DFT results

compound & symmetry & theory & result \\
\hline
CaCo2SiP & I4mm & r²SCAN & redness (a*) 2 \\
Al2 Fe1 Ni1 & P4/mmm & r²SCAN & color parameter b* 8; chroma (C*ab) 8 \\
Tl3 Y5 & P6₃/mcm & r²SCAN & redness (a*) 4 \\
Ba4 Nb3 O10 & I4/mmm & r²SCAN & L* 26; redness (a*) 48; color parameter b* -7; chroma (C*ab) 48 \\
Co1 Ru1 Sn1 Zr1 & F-43m & r²SCAN & redness (a*) -6; chroma (C*ab) 6 \\
Ag1 Pd6 Pt1 & Fm-3m & r²SCAN & color parameter b* 3 \\
Ce1 Ni2 Sn2 & I4/mmm & r²SCAN & color parameter b* -2; chroma (C*ab) 5 \\
Al1 F6 Mg1 & Fm-3m & r²SCAN & L* 14; redness (a*) -10; color parameter b* 20; chroma (C*ab) 22 \\
gamma′-Ni₄N & - & r²SCAN & L* 69; redness (a*) 8; color parameter b* 6; chroma (C*ab) 10 \\
B3 Rh7 & P6₃mc & r²SCAN & color parameter b* 6; chroma (C*ab) 6 \\
P1 Pt1 Y1 & P-6m2 & r²SCAN & color parameter b* 5 \\
Ga1 Ge2 Ru3 & P4/mmm & r²SCAN & chroma (C*ab) 6 \\
Al1 Co2 Ga1 & P4/mmm & r²SCAN & redness (a*) 2; color parameter b* 4; chroma (C*ab) 4 \\
Mg1 Pt6 Ta1 & P4/mmm & r²SCAN & redness (a*) 1 \\
Mn6Ni16As7 & Fm-3m & r²SCAN & redness (a*) 3 \\
TbIr2Si2 & I4/mmm & r²SCAN & chroma (C*ab) 5 \\
Ca1 Ni5 P2 & Immm & r²SCAN & chroma (C*ab) 4 \\
Cu3 O4 Si1 & I-42m & r²SCAN & color parameter b* -6; chroma (C*ab) 6 \\
La1 Pd2 Zn3 & P6/mmm & r²SCAN & redness (a*) 9 \\
Cr23C6-type Hf₃Ni₂₀B₆ & - & r²SCAN & color parameter b* 7 \\
CaNi & R-3m & r²SCAN+rVV10 & chroma (C*ab) 5 \\
Pd7B3 & P63mc & r²SCAN & color parameter b* 5 \\